First-principles data

Ag impurity at the bcc-Mo Σ11(332)[1-10] STGB, 0.93 nm² per solute atom
functional: RPBE
remark: only its sign in r2SCAN was checked against measurements
Rice-Wang ΔW_sep per solute, most favorable free-surface site on either side of the fracture (< 0 embrittling): -1.47 eV